First-principles data

reaction Si₃H₈* → SiH₃SiH₂* + SiH₃* on the Co/Si termination of CoSi(100) precovered by CH₂CHCH₂ at 3.4 per nm², 1.17 nm² cell by optB88-vdW//rev-vdW-DF2 (remark: the same calculation in rev-vdW-DF2 missed its lab check on clean surfaces' barriers; the barrier may be far too high, as the path may not begin at the reactant's lowest pose; the layer rearranges into a higher form than its reference, and a lower one may exist; a lower path, on which other bonds change too, may exist) → energy of the activated complex relative to the reactant in the gas phase 0.93 eV, change in transition-state energy from the clean surface, with both energies relative to the gas 3.71 eV
SiH₂I₂(ads) → SiH₂I(ads) + I(ads) on Si-terminated TaSi₂(101̄2) at an I precoverage of 6.5 nm⁻², 1.53 nm² cell by r²SCAN+rVV10//rev-vdW-DF2 (remark: the same calculation in rev-vdW-DF2 missed its lab check on clean surfaces' barriers; the barrier may be far too high, as the path may not begin at the reactant's lowest pose; the layer rearranges into a higher form than its reference, and a lower one may exist; the search may have missed a lower arrangement of the layer; any barrier to entering the layer is left out) → energy of the activated complex relative to the reactant in the gas phase 2.03 eV
elementary step HCOOH* → COOH* + H* on EtCp-covered Mo(110) (2.3 EtCp nm⁻²), 1.75 nm² cell by optB88-vdW//rev-vdW-DF2 (remark: the same calculation in rev-vdW-DF2 missed its lab check on clean surfaces' barriers; the barrier may be far too high, as the path may not begin at the reactant's lowest pose; any barrier to entering the layer is left out) → energy of the activated complex relative to the reactant in the gas phase -1.05 eV
the reaction Ni(tmeda)Cl2* → Ni(CH3N(CH2)CH2CH2N(CH3)CH3)Cl2* + H* on Al/Ni-terminated NiAl(110) precovered with 11.0 H per nm², 1.64 nm² cell, tmeda: tetramethylethylenediamine by RPBE//rev-vdW-DF2 (remark: any barrier to entering the layer is left out; may be bound too weakly, as this method favours another spin) → energy of the activated complex relative to the reactant in the gas phase 1.91 eV